- monoclinic CdMgSSe in Cm: GGA-PBEsol bulk elastic modulus 54 GPa
- rhombohedral NaBe4As3 in R-3m: PET-MAD-S 1.6 (machine-learned potential) bulk elastic modulus 63 GPa
- trigonal La3In2Ga in P-3m1: GGA-PBEsol bulk elastic modulus 55 GPa
- tetragonal LaY4Au in P4/mmm: HSE06 hybrid DFT (remark: doubtful: it relaxed to a cell whose proportions differ from the given one's by over 8%) bulk elastic modulus 43 GPa